α-quartz SiO2 (#154), complex formed by substitutional phosphorus on the silicon site and substitutional gallium on the silicon site, +1 charge state, S = 1/2, symmetry close to C1 / PBEsol on HSE06 geometries (remark: HSE06, which gave the structure, may spread the hole too far) / net spin on all the Ga atoms -0.01 electrons / net spin on all the O atoms 1.02 electrons / net spin on all the P atoms 0.00 electrons / net spin on all the Si atoms -0.01 electrons
ferroelectric orthorhombic HfO2, substitutional indium on the hafnium site, total spin moment of 1 μB in the -2 charge state and 0 μB in the -3 charge state / HSE06 + one-dimensional multiphonon theory (remark: one charge is never the lowest (negative U); the same atoms are lower as another defect; such values missed their lab check badly, and real capture can be far faster) / direct multiphonon capture cross-section at 300 K (electron capture at charge -2) 1.4e-19 cm² / direct multiphonon capture cross-section at 150 K (electron capture at charge -2) 2.6e-21 cm² / direct multiphonon capture cross-section at 450 K (electron capture at charge -2) 8.7e-19 cm² / direct multiphonon capture coefficient at 300 K (electron capture at charge -2) 1.2e-12 cm³/s / activation energy of the capture cross-section near 300 K (electron capture at charge -2) 0.13 eV
dissociation of adsorbed H2O into adsorbed OH and H on CO-precovered Mo(110) (12.5 CO per nm²), cell cross-section 1.12 nm^2 / RPBE//rev-vdW-DF2 (remark: the reactant is unbound in this method, so this means little) / activation barrier from the adsorbed reactant 0.66 eV
bare Ge(100) p(2×2) surface with tilted dimers, C atom (in C2H5; bonded to 3 H and C; one of 2 alike) of the adsorbed product of the step ZnEt* → Zn* + Et* (earlier: ZnEt2 dissociates at its bond to Et), adsorbate coverage of 0.78 per nm² / HSE06 ΔSCF on r²SCAN+rVV10 geometries (remark: not checked against measurements; the product may have lower forms) / core-level C 1s binding-energy shift (relative to C bonded to 3 H and C in gaseous ZnEt2) -0.87 eV